[r²SCAN] amorphous InGaZnO₄ (a-InGaZnO₄), In atom (with a share of the trapped electrons; neighbours O at 2.14, 2.20, 2.30 and 2.36 Å; nearest metal In at 2.93 Å; 2.85 Å from the defect) at interstitial H (charge -1; as a hydroxyl; nearest metals Ga at 2.5 Å, In at 2.7 Å, In at 2.9 Å, In at 2.9 Å and Zn at 3.0 Å) (remark: a learned potential made the glass; it may ionize in a larger cell; metals trap two of the electrons, and in HSE06 such forms are almost never as stable as charge +1; includes a lasting rearrangement of the glass): Δn_s in the atomic sphere relative to the same atom without the defect = 0.22
[CCSD(T)//ωB97X-D3(BJ)] the gas-phase dissociation CoF(CO)2 → Co(CO)2 + F (remark: not checked against measurements): bond dissociation energy D_0 = 4.49 eV
[r2SCAN+rVV10//rev-vdW-DF2] Ir(acetylacetonato)3 on (111)-oriented Ir with predeposited B at an areal density of 23.6 atoms/nm², 1.61 nm² cell, acac: acetylacetonate (remark: the same calculation in rev-vdW-DF2 missed its lab check on clean surfaces; the search may have missed a lower arrangement of the layer): adsorption energy, with more negative values meaning stronger binding = -1.91 eV, adsorption energy difference from the bare surface (positive if weaker) = 1.15 eV
[optB88-vdW//r2SCAN+rVV10] amorphous MoO₃ slab with a surface OH density of 4.1 per nm², modeling the native oxide on molybdenum, HfCl4 adsorbed, surface cell area 1.46 nm² (remark: not checked against measurements; one patch of a glass that a learned potential made): energy of molecular adsorption, with negative values meaning bound = -1.10 eV